Simulation summary

Formula  Space group  Case  Method  Remark  Surface energy σ [J/m^2]
W₄Mo₂C₃  No. 8  (010) facet, d_slab = 9.0 Å  MACE-MPA-0 (machine-learned potential)  -  3.3
Ca₂CuFeO₃Se  No. 129  (100) facet, d_slab = 5.7 Å  PBEsol  -  0.9
MoP₂ (molybdenum diphosphide)  No. 36  (100) facet, d_slab = 9.4 Å  MS-PBEl  doubtful: it includes the strain energy of another functional's geometry  2.3
CdHg₂SeTe₂  No. 44  (100) facet, d_slab = 11.3 Å  r2SCAN+D3(BJ)+SOC  doubtful: it includes the strain energy of another functional's geometry  0.3
Sc₂ZrCoCu₂Al₃  No. 38  (010) facet, d_slab = 5.7 Å  TM  doubtful: it includes the strain energy of another functional's geometry  1.9
V5Al  Cmmm  (100) surface, 8.6 Å film  r2SCAN  -  2.6
Ta₅Cu  No. 12  (110) facet, d_slab = 6.4 Å  r2SCAN  -  2.8
ZrInAl₂  No. 119  (100) facet, d_slab = 4.0 Å  r2SCAN  -  1.5
LaPt₂Ge  No. 62  (100) facet, d_slab = 3.8 Å  r2SCAN+SOC  doubtful: it includes the strain energy of another functional's geometry  1.2
La₃Mn₂N₅  No. 71  (010) facet, d_slab = 5.6 Å  PET-OMat-S (machine-learned potential)  not the ground state  1.3
Si3C  Cmcm  (001) surface, 5.0 Å film  HSE06  doubtful: it includes the strain energy of another functional's geometry  1.7
Ca₂Ti₃O₈  No. 12  (110) facet, d_slab = 5.2 Å  SevenNet-l3i5+D3(BJ) (machine-learned potential)  -  1.1
VNiGe  Pnma  (010) surface, 7.2 Å film  PET-OMat-S (machine-learned potential)  -  2.1
Y₂Pt₂Sn  No. 127  (100) facet, d_slab = 11.4 Å  PBEsol  -  1.5
UO3  P212121  (100) surface, 5.2 Å film  HSE06  -  0.4
Mg₆Pd₂Cu  No. 164  (112̄0) facet, d_slab = 9.1 Å  PBEsol  -  0.9